DFT results

We ran RPBE on rescaled rev-vdW-DF2 geometries on Ag-doped stepped Rh(211) (one dopant atom on the Rh site 2.2 Å below the surface) (remark: the same calculation in rev-vdW-DF2 missed its lab check on pure metals) and found that its E<sub>f</sub>(Ag_Rh) with respect to solid Ag and Rh is 1.00 eV and its ΔE<sub>seg</sub> (this site minus the equivalent site at 4.5 Å depth) is -0.17 eV.
When the etch step *NbO + *Cl → NbOCl(g) (the Nb is an adatom, and takes Cl from the terrace) on Nb(110) with 0.8×10¹⁴ cm⁻² Cl adsorbed on the terrace (surface area of 1.23 nm² per cell) is calculated with r2SCAN+rVV10 (remark: not checked against measurements; the open-shell product is less sure), the overall reaction energy to the desorbed products is 5.93 eV, the product desorption energy is 5.63 eV and the desorption energy of the gas-phase product from its most stable adsorbed configuration found is 5.90 eV.